| Compound | Symmetry | Functional | Remark | Enthalpy of formation [eV/atom] |
|---|---|---|---|---|
| Pb3STe2 | P-3m1 | BEEF-vdW | - | -0.48 |
| Sc₃AlPb | Pm-3m | PET-OMAD-S (machine-learned potential) | - | 0.07 |
| MnRuBi₄ | P2/m | PBEsol | not the ground state | 0.18 |
| Pb₅S₄Se | C2/m | r2SCAN | - | -0.69 |
| Cd4SSe3 | Pmmm | LDA | doubtful: it includes the strain energy of another functional's geometry | -0.48 |
| Ca₂GeP₂ | Cmc2₁ | r2SCAN | - | -0.94 |
| MgCdV₂O₇ | C2 | SCAN+rVV10 | - | -2.55 |
| AgY₂ScC | P4/mmm | OFR2 | - | -0.38 |
| Ti₆Cd₂Cu | Fmmm | AM05 | doubtful: it includes the strain energy of another functional's geometry | -0.06 |
| ScIn₃Te₆ | R3 | r2SCAN | - | -0.60 |
| VGe₂ | P6₂22 | HSE06 | - | -0.18 |
| Li₂CN₂ | I4/mmm | LDA | - | -0.85 |
| SnPbS₂ | R-3m | r2SCAN | - | -0.55 |
| MnCo₂Pb₃ | Cmmm | LDA | doubtful: it includes the strain energy of another functional's geometry | 0.43 |
| BaPt₄Zn | F-43m | LDA | - | -0.35 |
| Hg₂GeTe₄ | I-4 | HSE06 | - | -0.19 |
| GaAlAsSb | R3m | PET-OMat-S (machine-learned potential) | - | -0.24 |
| ZrSn2S2Se4 | C2/m | HSE06+D3(BJ) | - | -0.82 |
| Bi3InSe6 | R3m | optB88-vdW | - | -0.40 |
| PtIn₄ | Pm-3m | SOGGA | - | -0.04 |
| Cd₂HgZnTe₄ | Cm | PBEsol | - | -0.32 |
| Y₂AuZn | P4/mmm | MACE-MPA-0 (machine-learned potential) | - | -0.62 |
| ScNb₂B₆ | P6/mmm | BEEF-vdW | - | -0.86 |
| HfAuAl | P63/mmc | HSE06 | - | -0.57 |